First-principles data

In2AlSb3 (P3m1), neutral In vacancy (site 1 of 2), 24-atom cell, from the pure elements
functional: PET-OMat-S (machine-learned potential)
E_f: 2.17 eV

AgAl5S8 (F-43m), neutral Al monovacancy (VAl) (6-fold site), 28-atom cell, chemical potentials of the pure elements
functional: DFT (PBEsol)
remark: doubtful: it includes the strain energy of another functional's geometry
E_f: 5.23 eV

In2Al2PAs3 (R3m), neutral Al vacancy (next to 1 As and 3 P), 32-atom cell, from the pure elements
functional: SevenNet-l3i5 (machine-learned potential)
E_f: 2.78 eV

In4NPAs2 (R3m), neutral As monovacancy (VAs) (site 1 of 2), 32-atom cell, chemical potentials of the pure elements
functional: DFT-LDA
remark: doubtful: it includes the strain energy of another functional's geometry
E_f: 1.89 eV

strontium tungstate (C2/c), neutral O self-interstitial (O(i)), 24-atom cell, chemical potentials of the pure elements
functional: WC
remark: doubtful: it includes the strain energy of another functional's geometry
E_f: 1.25 eV

ZrTi2C3 (P-3m1), neutral C monovacancy (VC) (next to 6 Ti), 24-atom cell, chemical potentials of the pure elements
functional: r2SCAN meta-GGA
E_f: 1.21 eV

Bi2Sb2SeTe5, neutral Te monovacancy (VTe) (site 3 of 5) in a sheet, 20-atom cell, chemical potentials of the pure elements
functional: DFT (PBE)
remark: doubtful: it includes the strain energy of another functional's geometry
E_f: 1.60 eV

germanium carbide (P3m1), neutral Ge monovacancy (VGe) (site 3 of 5), 30-site supercell, μ_C at the C-rich limit
functional: MACE-MPA-0 (machine-learned potential)
E_f: 5.34 eV

aluminum fluoride (Pm-3m), neutral H interstitial (H(i)), 32-site supercell, μ_Al at the Al-rich limit
functional: DFT-LDA
E_f: 2.19 eV

MgTi2O4 (I41/amd), neutral Mg monovacancy (VMg), 28-atom cell, chemical potentials of the pure elements
functional: r2SCAN meta-GGA
E_f: 1.68 eV

ordered Sn0.0625Ge0.1875Si0.75 (P1), neutral Cu interstitial (Cu(i)), 32-atom cell, chemical potentials of the pure elements
functional: MACE-MPA-0 (machine-learned potential)
E_f: 1.06 eV

ordered ZnS0.5Se0.5 (P3m1), neutral Zn monovacancy (VZn) (site 4 of 6), 48-atom cell, chemical potentials of the pure elements
functional: DFT (PBEsol)
remark: doubtful
E_f: 3.52 eV